Q: What does rVV10 give for MoVS2Se2 (P3m1) (at 3 GPa)?
A: The net spin moment is 0.14 μ_B/atom.

Task: estimate the PBEsol result for B20 GeRu ((111) biaxial strain, ε = +1.5%) (remark: without LO-TO splitting).
Answer: highest Γ-point phonon frequency 300 1/cm

Q: What does PBEsol give for MgTiIrGa (F-43m)?
A: The volume is 14.7 Å3/atom.

Q: What does CAM-B3LYP give for monoclinic AlGa3P2Sb2 (C2) ((100) biaxial strain, ε = -3%)?
A: The theoretical band gap is 4.04 eV.